Computed values

* a-InGaZnO (In:Ga:Zn = 5:1:3), O atom (bonded to 1 In, 1 Ga and 1 Zn; to 2 In, 1 Ga and 1 Zn without the defect; 3.28 Å from the defect) at interstitial H (charge +1; as a hydroxyl; nearest metals Zn at 2.6 Å, In at 2.8 Å, Zn at 2.8 Å, In at 2.9 Å and Ga at 3.0 Å): r2SCAN (remark: such values missed their lab check; a learned potential made the glass; includes a lasting rearrangement of the glass) quadrupole coupling C_Q of ¹⁷O 4.56 MHz, field-gradient asymmetry η 0.40
* amorphous InGaZnO4 with a low mass density of 5.53 g cm⁻³, O atom (bonded to 4 In; 3.26 Å from the defect) at an O vacancy holding two H (charge +2; as one H on metal and a hydroxyl; the missing O was bonded to 2 In and 1 Zn; nearest metals In at 2.1 Å, In at 2.1 Å, Zn at 2.6 Å, Zn at 3.6 Å and Zn at 3.6 Å): LAK on r²SCAN geometries (remark: such values missed their lab check; a learned potential made the glass) quadrupole coupling C_Q of ¹⁷O 2.60 MHz
* amorphous In-Ga-Zn oxide (In:Ga:Zn = 1:1:2), O atom (bonded to 2 In and 2 Zn; 3.80 Å from the defect) at interstitial H (charge -1; as H on metal; nearest metals In at 1.8 Å, In at 1.9 Å, Zn at 2.2 Å, Zn at 2.9 Å and Zn at 3.2 Å): LAK on r²SCAN geometries (remark: such values missed their lab check; a learned potential made the glass; usually not the lowest form at this charge; includes a lasting rearrangement of the glass) quadrupole coupling C_Q of ¹⁷O 2.50 MHz
* a-InGaZnO (In:Ga:Zn = 2:1:1), O atom (bonded to 2 In and 2 Zn at 1.90 to 2.21 Å), pristine, quenched model 5: HSE06 on r²SCAN geometries (remark: such values missed their lab check; a learned potential made the glass) quadrupole coupling C_Q of ¹⁷O -1.01 MHz
* a-InGaZnO (In:Ga:Zn = 1:2:1), O atom (bonded to 2 In and 2 Ga at 2.04 to 2.19 Å), pristine, quenched model 2: r²SCAN with semicore states (remark: such values missed their lab check; a learned potential made the glass) quadrupole coupling C_Q of ¹⁷O -2.29 MHz
* amorphous Ga-Zn oxide (Ga:Zn = 1:2), O atom (bonded to 2 Ga and 1 Zn; 3.45 Å from the defect) at an O vacancy (charge 0; the missing O was bonded to 1 Ga and 2 Zn; nearest metals Ga at 1.5 Å, Zn at 1.6 Å, Zn at 2.0 Å, Ga at 3.1 Å and Zn at 3.6 Å): LAK on r²SCAN geometries (remark: such values missed their lab check; a learned potential made the glass; the sign means little, as η is near 1) quadrupole coupling C_Q of ¹⁷O 4.15 MHz
* a-InGaZnO (In:Ga:Zn = 4:2:3), O atom (bonded to 2 In and 1 Zn; 3.13 Å from the defect) at an O vacancy (charge 0; the missing O was bonded to 1 In, 1 Ga and 1 Zn; nearest metals Ga at 1.5 Å, In at 1.7 Å, Zn at 2.3 Å, In at 3.2 Å and Zn at 3.4 Å): r2SCAN (remark: such values missed their lab check; a learned potential made the glass) quadrupole coupling C_Q of ¹⁷O 4.77 MHz, field-gradient asymmetry η 0.61
* amorphous In-Zn oxide (In:Zn = 2:1), O atom (bonded to 3 In at 2.03 to 2.13 Å), defect-free, quenched sample 1: LAK on r²SCAN geometries (remark: such values missed their lab check; a learned potential made the glass) quadrupole coupling C_Q of ¹⁷O 3.40 MHz
* a-InGaZnO (In:Ga:Zn = 3:1:2), O atom (bonded to 2 In and 1 Zn; 3.36 Å from the defect) at interstitial H (charge -1; as H on metal; nearest metals Ga at 1.7 Å, In at 1.9 Å, Zn at 2.2 Å, Ga at 3.0 Å and In at 3.4 Å): LAK on r²SCAN geometries (remark: such values missed their lab check; a learned potential made the glass; the structure isn't a minimum in HSE06; usually not the lowest form at this charge) quadrupole coupling C_Q of ¹⁷O 3.99 MHz
* gallium zinc oxide (amorphous, 5 Ga per 1 Zn), O atom (bonded to 3 Ga; 2.41 Å from the defect) at an O vacancy (charge +2; the missing O was bonded to 2 Ga and 1 Zn; nearest metals Ga at 2.0 Å, Zn at 2.4 Å, Ga at 2.9 Å, Ga at 3.0 Å and Ga at 3.1 Å): LAK on r²SCAN geometries (remark: such values missed their lab check; a learned potential made the glass; includes a lasting rearrangement of the glass) quadrupole coupling C_Q of ¹⁷O 3.40 MHz
* a-InGaZnO (In:Ga:Zn = 3:2:1), O atom (bonded to 1 In, 1 Ga and 2 Zn at 1.87 to 2.20 Å), pristine, quenched model 1: LAK on r²SCAN geometries (remark: such values missed their lab check; a learned potential made the glass) quadrupole coupling C_Q of ¹⁷O -2.15 MHz
* indium gallium oxide (amorphous, 2 In per 1 Ga), O atom (bonded to 2 In and 1 Ga; 3.47 Å from the defect) at an O vacancy (charge 0; the missing O was bonded to 2 In and 1 Ga; nearest metals In at 1.5 Å, In at 1.8 Å, Ga at 1.9 Å, Ga at 3.5 Å and In at 3.6 Å): HSE06 on r²SCAN geometries (remark: such values missed their lab check; a learned potential made the glass) quadrupole coupling C_Q of ¹⁷O 6.05 MHz
* amorphous In2O3, O atom (bonded to 3 In; 3.16 Å from the defect) at an O vacancy holding two H (charge 0; as two H on metals; the missing O was bonded to 4 In; nearest metals In at 2.0 Å, In at 2.2 Å, In at 2.3 Å, In at 2.6 Å and In at 3.7 Å): HSE06 on r²SCAN geometries (remark: such values missed their lab check; a learned potential made the glass) quadrupole coupling C_Q of ¹⁷O 5.28 MHz
* a-InGaZnO (In:Ga:Zn = 1:1:4), O atom (bonded to 2 Ga and 2 Zn; to 2 Ga and 1 Zn without the defect; 2.80 Å from the defect) at an O vacancy holding one H (charge -1; as H on metal; the missing O was bonded to 1 In, 1 Ga and 2 Zn; nearest metals Zn at 1.6 Å, In at 1.6 Å, Zn at 2.1 Å, Zn at 2.4 Å and Ga at 2.9 Å): r2SCAN (remark: such values missed their lab check; a learned potential made the glass; it may ionize in a larger cell; metals trap two of the electrons, and in HSE06 such forms are almost never as stable as charge +1) quadrupole coupling C_Q of ¹⁷O 3.31 MHz, field-gradient asymmetry η 0.18
* a-InGaZnO (In:Ga:Zn = 2:1:2), O atom (bonded to 1 In, 1 Ga and 1 Zn at 1.90 to 2.08 Å), pristine, quenched model 1: LAK on r²SCAN geometries (remark: such values missed their lab check; a learned potential made the glass) quadrupole coupling C_Q of ¹⁷O 2.95 MHz
* a-InGaZnO (In:Ga:Zn = 1:3:6), O atom (bonded to 1 Ga and 2 Zn at 1.81 to 1.97 Å), pristine, quenched model 3: r2SCAN (remark: such values missed their lab check; a learned potential made the glass) quadrupole coupling C_Q of ¹⁷O 5.36 MHz, field-gradient asymmetry η 0.80